{"formula": "Hf1 S1 Te1", "case": "nanosheet, two layers, parallel, Te over Hf", "xc": "LDA (VWN)", "mean density of states in a window of roughly ±0.2 eV centred on EF [states/eV per atom]": 0.235}